NbTeF2 (P4/mmm) / MACE-MPA-0 (machine-learned potential) / minimum optical phonon frequency ω_min at the Γ point (imaginary modes negative) -160.2 cm-1
ReO3-type WO3 / r²SCAN / minimum optical phonon frequency ω_min at the Γ point (imaginary modes negative) -274.9 cm-1
Ag1 Au1 Se1 (P6_3/mmc, hexagonal) / r²SCAN (remark: doubtful: it relaxed to a cell whose proportions differ from the given one's by over 8%) / minimum optical phonon frequency ω_min at the Γ point (imaginary modes negative) -36.12 cm-1
Si1 Ti1 (Cmmm, orthorhombic), biaxially strained by +1.5% in the (001) plane / PET-OMat-S (machine-learned potential) / minimum optical phonon frequency ω_min at the Γ point (imaginary modes negative) 146.1 cm-1
Cu1 Rb5 Se3 (P-62m, hexagonal) / PET-MAD-S 1.6 (machine-learned potential) / minimum optical phonon frequency ω_min at the Γ point (imaginary modes negative) 17.72 cm-1
anatase TiO2, -1% uniaxial deformation along [110] / GFN1-xTB (tight binding) / minimum optical phonon frequency ω_min at the Γ point (imaginary modes negative) -93.68 cm-1
rutile-type ZrO2, biaxially strained by +2.4% in the (001) plane / rigid-ion Morse (force field) / minimum optical phonon frequency ω_min at the Γ point (imaginary modes negative) 180.1 cm-1
LaRuSi (P4/nmm), -4.5% biaxial strain in the (001) plane / SevenNet-0 (machine-learned potential) / minimum optical phonon frequency ω_min at the Γ point (imaginary modes negative) 67.36 cm-1
Na2 O2 Pt1 (Immm, orthorhombic) / LDA / minimum optical phonon frequency ω_min at the Γ point (imaginary modes negative) 139.3 cm-1
Bi1 I2 Sb1 Se2 (Pmn2_1, orthorhombic) / PET-OMat-S+D3(BJ) (machine-learned potential) / minimum optical phonon frequency ω_min at the Γ point (imaginary modes negative) 24.91 cm-1
hexagonal-diamond Ge, biaxially strained by +1.2% in the (10-10) plane / GGA-PBE / minimum optical phonon frequency ω_min at the Γ point (imaginary modes negative) 53.36 cm-1
Al1 B3 N6 Sc2 (P-6, hexagonal) / PET-OMAD-S+D3(BJ) (machine-learned potential) / minimum optical phonon frequency ω_min at the Γ point (imaginary modes negative) -220.5 cm-1
In2AsP (P-4m2) / GGA-PBE / minimum optical phonon frequency ω_min at the Γ point (imaginary modes negative) 57.60 cm-1
Mg1 O4 Sn2 Zn1 (Pmmm, orthorhombic) / MACE-MPA-0 (machine-learned potential) / minimum optical phonon frequency ω_min at the Γ point (imaginary modes negative) -288.5 cm-1
WMoS3Se (P3m1), +1% biaxial strain in the (0001) plane, other dimensions held / PBE+D3(BJ) / minimum optical phonon frequency ω_min at the Γ point (imaginary modes negative) 29.76 cm-1
alpha-Ti, biaxially strained by +1.6% in the (0001) plane / GFN1-xTB (tight binding) / minimum optical phonon frequency ω_min at the Γ point (imaginary modes negative) 154.6 cm-1
Co3 Pd1 Pt2 (P4/mmm, tetragonal) / EAM (force field) / minimum optical phonon frequency ω_min at the Γ point (imaginary modes negative) 67.61 cm-1
Te2 Tl1 Y1 (I4/mcm, tetragonal) / GGA-PBEsol / minimum optical phonon frequency ω_min at the Γ point (imaginary modes negative) 28.22 cm-1
Cs1 O1 Se1 Ti1 (Pmm2, orthorhombic) / SevenNet-0 (machine-learned potential) / minimum optical phonon frequency ω_min at the Γ point (imaginary modes negative) 53.20 cm-1
Na3 Nb1 O8 (I-42m, tetragonal) / r²SCAN / minimum optical phonon frequency ω_min at the Γ point (imaginary modes negative) -62.32 cm-1 / average ε∞ 2.754 / long-wavelength index of refraction (isotropic average) 1.660 / optical anisotropy Δn (ne − no) 0.050
In2GaAlO6 (Cm) / GGA-PBEsol / minimum optical phonon frequency ω_min at the Γ point (imaginary modes negative) 68.96 cm-1
N3 Si1 Zr2 (P-3m1, trigonal) / MACE-MPA-0 (machine-learned potential) / minimum optical phonon frequency ω_min at the Γ point (imaginary modes negative) 125.0 cm-1
K1 La1 Te2 (R-3m, rhombohedral), -2% uniaxial deformation along [1-100] / GGA-PBEsol / minimum optical phonon frequency ω_min at the Γ point (imaginary modes negative) 88.34 cm-1 / average ε∞ 6.587 / long-wavelength index of refraction (isotropic average) 2.567
CaI2 (Pnnm), +1.6% uniaxial strain along [010] / GGA-PBEsol / minimum optical phonon frequency ω_min at the Γ point (imaginary modes negative) 33.94 cm-1 / average ε∞ 3.981 / long-wavelength index of refraction (isotropic average) 1.995; vs measured: unstrained CaI2 (P-3m1): refractive index = 1.8 (at 410 nm)